Simulation summary

## Ag2K4AsP (space group No. 12), 2 + 2 superlattice
r2SCAN results
mean distance from As to its 2 nearest neighbours: 2.538 Å
mean distance from P to its 2 nearest neighbours: 2.445 Å